DFT results

RbCsCaH4 (I4mm) by DFT (PBEsol) => lowest optical phonon at the zone centre (negative if imaginary) 53.92 cm⁻¹, mean electronic relative permittivity 3.269, long-wavelength refractive index (mean over directions) 1.808, birefringence (extraordinary less ordinary index) -0.018
NbRuRhGa (F-43m) by DFT-LDA => lowest optical phonon at the zone centre (negative if imaginary) 151.4 cm⁻¹
Ta2VCN2 (Cm) by PET-MAD-S 1.6 (machine-learned potential) => lowest optical phonon at the zone centre (negative if imaginary) 144.6 cm⁻¹
Cd5ZnS3Se3 (R3) by MACE-MPA-0 (machine-learned potential) => lowest optical phonon at the zone centre (negative if imaginary) 39.15 cm⁻¹
MgSnSe2 (P-3m1) by r2SCAN meta-GGA => lowest optical phonon at the zone centre (negative if imaginary) 48.56 cm⁻¹
Zr2Ti2PbSb (I4mm) by DFT (PBEsol) => lowest optical phonon at the zone centre (negative if imaginary) 79.14 cm⁻¹
ZrZnCu4 (F-43m) by r2SCAN meta-GGA => lowest optical phonon at the zone centre (negative if imaginary) 103.7 cm⁻¹
InBNP (P3m1), 2.5 GPa by r2SCAN meta-GGA => lowest optical phonon at the zone centre (negative if imaginary) 133.9 cm⁻¹